Li on Mo's site in α-MoSi2 in I4/mmm was studied in DFT (PBEsol) (remark: not checked against measurements), where its V$_{rel}$ equals 1.0 Å³, its dE_f/dε for biaxial strain in the (001) plane, tension positive equals -20 meV/% and its slope of defect formation energy vs. axial tensile strain, uniaxial stress in the [100] direction equals -8 meV/%.